Computed values

ordered Ga0.2Al0.8As0.8Sb0.2 (space group I-4m2, no. 119) / r2SCAN / formation energy: -0.50 eV/atom
Au2SrBa4S4O4 (space group Immm, no. 71) / PBEsol / formation energy: -1.60 eV/atom
ordered HgBr0.75Cl0.75I0.5 (space group Fmm2, no. 42) / r²SCAN+D4 (remark: doubtful: it includes the strain energy of another functional's geometry) / formation energy: -0.66 eV/atom
CuLaSr2 (space group P4mm, no. 99) / LDA / formation energy: 0.05 eV/atom
Zn2Hg2BeTe5 (space group R3m, no. 160) / HSE06 / formation energy: -0.40 eV/atom
ordered AgIn0.5Ga0.5O2 (space group P-3m1, no. 164) / MS-B86bl / formation energy: -0.99 eV/atom
Ti2NAs (space group P63/mmc) / PBEsol / formation energy: -1.44 eV/atom
Sn3Fe3Ru3TiHf2 (space group Imm2, no. 44) / optB86b-vdW (remark: doubtful: it includes the strain energy of another functional's geometry) / formation energy: -0.45 eV/atom
Zn2PtMg3 (space group P4/mmm, no. 123) / MACE-MPA-0 (machine-learned potential) / formation energy: -0.37 eV/atom
RhCo2Y2Si (space group C2/m, no. 12) / HSE06 / formation energy: -0.45 eV/atom
InAu2 (space group I4/mcm, no. 140) / LDA / formation energy: -0.16 eV/atom
CsPSO2 (space group Immm, no. 71) / r2SCAN / formation energy: -1.77 eV/atom